DFT results

HSE06 predicts that a Mg substitutional on Ga neighboring a S substitutional on O in beta-Ga2O3 (space group C2/m, monoclinic) (in its lowest form at each charge) (remark: not checked against measurements) has a change in formation energy at a hydrostatic volume change of -1.5% (charge +3, Fermi level at the valence band top) of 298 meV, a change in formation energy at a hydrostatic volume change of +1.5% (charge +3, Fermi level at the valence band top) of -304 meV, a change in formation energy at -2% biaxial strain in the (001) plane (charge +3, Fermi level at the valence band top) of 231 meV, a change in formation energy at +2% biaxial strain in the (001) plane (charge +3, Fermi level at the valence band top) of 50 meV, a change in formation energy at -1% strain under uniaxial stress along [100] (charge +3, Fermi level at the valence band top) of -26 meV and a change in formation energy at +1% strain under uniaxial stress along [100] (charge +3, Fermi level at the valence band top) of 32 meV.

HSE06 predicts that a Na substitutional on Zn neighboring a Na substitutional on Zn in ZnO (in its lowest form at each charge) (remark: the pair may not be bound; not checked against measurements) has a change in formation energy at a hydrostatic volume change of -1.5% (charge -2, Fermi level at the valence band top) of 138 meV, a change in formation energy at a hydrostatic volume change of +1.5% (charge -2, Fermi level at the valence band top) of -144 meV, a change in formation energy at -2% biaxial strain in the (001) plane (charge -2, Fermi level at the valence band top) of 198 meV, a change in formation energy at +2% biaxial strain in the (001) plane (charge -2, Fermi level at the valence band top) of -276 meV, a change in formation energy at -1% strain under uniaxial stress along [100] in the most favourable orientation (charge -2, Fermi level at the valence band top) of -4 meV and a change in formation energy at +1% strain under uniaxial stress along [100] in the most favourable orientation (charge -2, Fermi level at the valence band top) of -70 meV.